Computed values

the RPA on the bulk modulus (on r2SCAN's orbitals) gives TiMo3B4 [Amm2, #38] a random phase approximation (RPA) bulk modulus B of 293 GPa.
Experimentally, VN (Fm-3m) has a shear modulus of 159 GPa (isotropic average). Experimentally, VN (NaCl type, Fm-3m) has a Young's modulus of 357 GPa. DFT (PBEsol) gives WC-type vanadium(III) nitride [P-6m2, #187] a rigidity modulus of 281 GPa and an elastic modulus of 670 GPa.